Simulation summary

1. Si5C3 (space group Pm, no. 6), neutral vacant Si site (VSi) (site 3 of 5), supercell size: 32 atoms, chemical potential limit: Si-rich: DFT-PBEsol defect formation enthalpy ΔHf -0.12 eV
2. BiTl2Rb (space group I4/mmm, no. 139), neutral vacant Tl site (VTl), -0.8% biaxial (001) strain, 32-atom supercell, elemental reference states: DFT-PBEsol defect formation enthalpy ΔHf 0.32 eV
3. NiB (space group Cmcm), neutral Ni vacancy, 24-atom cell, B-rich: DFT (LDA) (remark: doubtful: it includes the strain energy of another functional's geometry) defect formation enthalpy ΔHf 1.45 eV
4. Si4Ge3C (space group P-43m), neutral C vacancy, 32-atom cell, from the pure elements: DFT-PBE defect formation enthalpy ΔHf -0.11 eV
5. AlIn2Cu3O6 (space group C2/m, no. 12), neutral vacant In site (VIn), 36-atom supercell, elemental reference states: DFT-PBEsol (remark: doubtful) defect formation enthalpy ΔHf 4.88 eV
6. CsInO2 (space group P63/mmc), neutral In vacancy, 32-atom cell, from the pure elements: PW91 (remark: doubtful: it includes the strain energy of another functional's geometry) defect formation enthalpy ΔHf 7.75 eV
7. GeSiO4 (space group Cmmm, no. 65), neutral interstitial O (O_i), 24-atom supercell, elemental reference states: WC (remark: doubtful: it includes the strain energy of another functional's geometry) defect formation enthalpy ΔHf 3.36 eV
8. Ga3AsSb2 (space group P3m1, no. 156), neutral vacant Sb site (VSb) (site 1 of 2), 24-atom supercell, elemental reference states: DFT (LDA) (remark: doubtful: it includes the strain energy of another functional's geometry) defect formation enthalpy ΔHf 2.82 eV
9. SiC (space group I-4m2, no. 119), neutral vacant Si site (VSi), in-plane strain: +1% biaxial, plane: (001), cell size: 32 atoms, μ_Si at the Si-rich limit: DFT-PBE defect formation enthalpy ΔHf 7.57 eV
10. ilmenite-type LiTaO3 (space group R-3), neutral Ta interstitial, 40-atom cell, from the pure elements: DFT-PBEsol defect formation enthalpy ΔHf 3.48 eV
11. AlScYN3 (space group P1, no. 1), neutral vacant N site (VN) (next to 3 Al, 2 Sc and 1 Y), 24-atom supercell, elemental reference states: PET-OMat-S (machine-learned potential) defect formation enthalpy ΔHf 3.33 eV
12. Ge3Si3N8 (space group P-6, no. 174), neutral antisite Ge on the Si sublattice (GeSi), 28-atom supercell, elemental reference states: DFT (LDA) (remark: doubtful: it includes the strain energy of another functional's geometry) defect formation enthalpy ΔHf 2.40 eV
13. Hf2GeSiO8 (space group I-4, no. 82), neutral antisite Si on the Hf sublattice (SiHf) (site 1 of 2), 24-atom supercell, elemental reference states: MACE-MPA-0+D3(BJ) (machine-learned potential) defect formation enthalpy ΔHf 5.85 eV
14. SnSi4C5 (space group Cm, no. 8), neutral F at an interstitial site (F_i), 30-atom supercell, elemental reference states: SevenNet-l3i5+D3(BJ) (machine-learned potential) defect formation enthalpy ΔHf 0.37 eV
15. Zn2CaP2 (space group P-3m1, no. 164), neutral antisite Ca on the Zn sublattice (CaZn), 30-atom supercell, elemental reference states: DFT-PBEsol defect formation enthalpy ΔHf -0.15 eV
16. YLiS2 (space group R-3m, no. 166), neutral vacant Li site (VLi), 28-atom supercell, elemental reference states: DFT-PBE defect formation enthalpy ΔHf 3.44 eV
17. demicheleite-(Cl) (BiSCl), neutral H at an interstitial site (H_i), 24-atom supercell, elemental reference states: r2SCAN+rVV10 (remark: doubtful: it includes the strain energy of another functional's geometry) defect formation enthalpy ΔHf 1.27 eV
18. MoW3Te8 (space group Pm, no. 6), neutral vacant Te site (VTe) (site 1 of 8), 24-atom supercell, elemental reference states: optB88-vdW (remark: doubtful: it includes the strain energy of another functional's geometry) defect formation enthalpy ΔHf 1.89 eV
19. IrRuW2O8 (space group Cmm2, no. 35), neutral vacant O site (VO) (site 1 of 4), 24-atom supercell, elemental reference states: r2SCAN+rVV10 (remark: doubtful: it includes the strain energy of another functional's geometry) defect formation enthalpy ΔHf 3.78 eV
20. β-Si3N4 (space group P63/m, no. 176), neutral vacant Si site (VSi), supercell size: 28 atoms, chemical potential limit: N-rich: DFT-PBEsol (remark: doubtful: it includes the strain energy of another functional's geometry) defect formation enthalpy ΔHf 8.92 eV
21. Ta2YLaO8 (space group C2, no. 5), neutral antisite Y on the Ta sublattice (YTa) (site 1 of 2), 24-atom supercell, elemental reference states: PET-OMat-S (machine-learned potential) defect formation enthalpy ΔHf 3.85 eV
22. Ir7Sc4Si6 (space group Im-3m, no. 229), neutral vacant Ir site (VIr) (6-fold site), 34-atom supercell, elemental reference states: PET-OMat-S (machine-learned potential) defect formation enthalpy ΔHf 4.98 eV
23. Sb2OTe2 (space group C2/m, no. 12), neutral antisite Sb on the Te sublattice (SbTe) (site 2 of 2), 30-atom supercell, elemental reference states: PBE+D3 defect formation enthalpy ΔHf 0.86 eV
24. Al3GaAs2SbP (space group Pm, no. 6), neutral interstitial As (As_i), 32-atom supercell, elemental reference states: DFT (LDA) (remark: doubtful: it includes the strain energy of another functional's geometry) defect formation enthalpy ΔHf 2.37 eV
25. NiCoVSi3 (space group R3m, no. 160), neutral antisite Co on the Si sublattice (Co_Si) (next to 3 Co and 1 Ni), 24-atom supercell, elemental reference states: DFT-PBE (remark: doubtful: it includes the strain energy of another functional's geometry) defect formation enthalpy ΔHf 1.85 eV
26. antifluorite Mg2Si, neutral vacant Mg site (VMg), supercell size: 24 atoms, chemical potential limit: Mg-rich: DFT (r2SCAN) (remark: doubtful) defect formation enthalpy ΔHf 2.10 eV
27. Cu2O (space group R-3m), neutral O vacancy, 24-atom cell, O-rich: DFT (LDA) (remark: doubtful: it includes the strain energy of another functional's geometry) defect formation enthalpy ΔHf 3.69 eV
28. CSi7 (space group Amm2, no. 38), neutral vacant Si site (VSi) (site 2 of 5), supercell size: 32 atoms, chemical potential limit: C-rich: MACE-MPA-0 (machine-learned potential) defect formation enthalpy ΔHf 1.27 eV
29. SiO2 (space group C2), neutral Si interstitial, 24-atom cell, O-rich: MACE-MPA-0 (machine-learned potential) defect formation enthalpy ΔHf 11.72 eV
30. graphite (C) (space group P63/mmc, no. 194), neutral vacancy (VC) (site 1 of 2), 48-atom supercell, elemental reference states: AIREBO (force field) (remark: doubtful: it includes the strain energy of another functional's geometry) defect formation enthalpy ΔHf 7.91 eV
31. In2BP2As (space group I-4m2, no. 119), neutral antisite As on the B sublattice (AsB), 30-atom supercell, elemental reference states: DFT-PBEsol defect formation enthalpy ΔHf -1.07 eV
32. Nb2LiNaO6 (space group R3, no. 146), neutral vacant Li site (VLi), 40-atom supercell, elemental reference states: DFT-PBE defect formation enthalpy ΔHf 4.77 eV